Simulation summary

chalcopyrite lithium indium telluride in No. 122
functional: r2SCAN
calculated band gap: 1.91 eV
lab value: band gap = 1.46 eV (chalcopyrite)

Na$_{7}$Cu$_{2}$Cl$_{11}$ in No. 2
functional: r2SCAN
formation energy: -1.64 eV/atom